crystal	system	functional	shortest distance from the molecule's H to the surface's W [Å]	height of the precursor's Hf above the undisturbed layer's top heavy atom [Å]	net Bader charge of the adsorbed molecule [e]
W(110) + (2×1)-O(3-fold hollow) at θ = 1/2	tetrakis(dimethylamido)hafnium adsorbed on a full inhibitor layer of aniline (bound by aniline → C6H6N* + ½ H2; 3.5 per nm²), less one molecule per cell,, 1.70 nm² cell	r2SCAN+rVV10	2.92	1.2	0.04